Calculated properties

| Formula | Space group | Case | Theory | Remark | Result | measured |
|---|---|---|---|---|---|---|
| B2PN | P-4m2 | - | DFT (r2SCAN) | - | lattice parameter a 2.902 Å; lattice parameter c 4.136 Å | - |
| zinc-blende TeZn | - | - | PBE0 | - | calculated band gap 2.70 eV | band gap = 2.3 eV (300 K) |
| Cs2NbO12SbW2 | C2/m | - | DFT (r2SCAN) | - | volume per atom 15.4 Å^3/atom | - |
| Ag3Al4 | C2/m | - | WC | - | DOS within ~0.2 eV of E_F 0.304 states/eV per atom | - |
| AsBaFe2P (100) | I4mm | t_film = 5.8 Å | DFT-PBEsol | doubtful | electron work function 3.73 eV | - |
| CeNi2As2 | I4/mmm | - | DFT-PBE | - | maximum local spin moment 1.017 μ_B | - |
| Pt2Se6Sn | C2/m | - | DFT-PBE | doubtful | DOS within ~0.2 eV of E_F 0.119 states/eV per atom | - |
| HfO4Zr | P-4m2 | neutral zirconium vacancy, simulation box of 24 atoms | DFT-PBEsol | - | average outward movement of the atoms coordinating the defect site 0.057 Å; largest displacement of a host atom 0.283 Å | - |
| I2Zn | P4_2/nmc | nanosheet, number of layers: 3 | r2SCAN+D3(BJ) | - | electron affinity χ 3.21 eV | - |
| P2Se3Y4 | P-6m2 | - | DFT (LDA) | - | calculated band gap 0.00 eV | - |
| Os2Si2Th | I4/mmm | - | r2SCAN+rVV10 | - | DOS within ~0.4 eV of E_F 0.450 states/eV per atom | - |
| LiNa2O6Rh3 | C2/m | - | DFT-PBE | doubtful | directionally averaged hole effective mass (harmonic mean) 3.917 m0 | - |
| Pd6Si2Ge | P-6 | - | DFT (r2SCAN) | doubtful: it includes the strain energy of another functional's geometry | mixing energy relative to Pd2Si and Pd2Ge in the P-62m structure -16.14 meV per atom | - |
| In5GaP3As3 | P31m | - | DFT-PBE | - | ρ 4.937 g/cm3; average nearest-neighbour interatomic distance 2.545 Å; lattice parameter a 7.323 Å; lattice parameter c 6.965 Å; mean bond length at the In site for 4-fold coordination 2.629 Å; mean bond length at the Ga site for 4-fold coordination 2.452 Å | - |
| CoLa2Ni | R3m | - | DFT-PBE | - | DOS within ~0.2 eV of E_F 1.242 states/eV per atom; mean carrier speed at the Fermi energy 2.045 10⁵ m/s | - |
| AsGaInP | I2_12_12_1 | - | DFT-PBE | - | volume per atom 24.9 Å^3/atom | - |